AgO6V2 (space group No. 2) by r2SCAN and HSE06 => strongest infrared line 723 cm-1, strongest infrared line's intensity 4769 km/mol, total infrared intensity 15028 km/mol, highest polar longitudinal frequency 932 cm-1
La2O6RuZn (space group No. 148) by r2SCAN and HSE06 => strongest infrared line 369 cm-1, strongest infrared line's intensity 3324 km/mol, total infrared intensity 9879 km/mol, highest polar longitudinal frequency 685 cm-1
GaN5Sr6 (space group No. 193) by r2SCAN => strongest infrared line 287 cm-1, strongest infrared line's intensity 3552 km/mol, total infrared intensity 9604 km/mol, highest polar longitudinal frequency 637 cm-1
NiSO4 (space group Cmcm) by r2SCAN+U and HSE06 => strongest infrared line 975 cm-1, strongest infrared line's intensity 1318 km/mol, total infrared intensity 4042 km/mol, highest polar longitudinal frequency 1281 cm-1